DFT results

With r2SCAN meta-GGA, we obtain for a two-dimensional crystal of InF a conduction band minimum below the vacuum level of 2.95 eV.